PBEsol predicts that the Tl$_2$HfSe$_3$ (010) surface (space group P2$_1$/m) (7.9 Å slab) has a calculated minimum direct band gap of 1.875 eV.
r2SCAN gives the (010) surface of Y5TiN6 (space group C2/m) (15.1 Å film) a DOS within ~0.2 eV of E$_F$ of 0.232 states/eV per atom.
PBEsol predicts that the MoCS (010) surface (space group Cmc2$_1$) (20.2 Å slab) has an average nearest-neighbor distance of 1.869 Å, a film thickness t from the outermost nuclear positions of 19.03 Å and a minimum distance between any two atoms of 1.682 Å.
PET-OMAD-S (machine-learned potential) predicts that the Zr$_3$Ti$_3$GeSi$_2$ (10$\bar{1}$0) surface (space group P$\bar{6}$2m) (18.2 Å slab) has a surface energy γ of 2.22 J m-2.